DFT results

| Crystal | System | Method | Remark | Result |
|---|---|---|---|---|
| oxygen-vacancy–hydrogen complex near the interface of an amorphous HfO2 film on amorphous SiO2 | 5.5 Å from interface 1 on the amorphous HfO2 side | TASK | one site in one model; the passivant doesn't stay bonded at the defect; the same calculation in HSE06 missed its lab check | (+3/+1) charge transition level above the VBM of amorphous HfO2 2.28 eV |
| oxygen-vacancy–nitrogen complex near the interface of an amorphous HfO2 film on amorphous Al2O3 | 0.1 Å from interface 1 on the amorphous Al2O3 side | HISS | one site in one model; a metastable level in HSE06; includes a wider rearrangement of the stack; the same calculation in HSE06 missed its lab check | (+3/+2) charge transition level above the VBM of amorphous HfO2 1.71 eV; (0/-1) charge transition level above the VBM of amorphous HfO2 2.91 eV |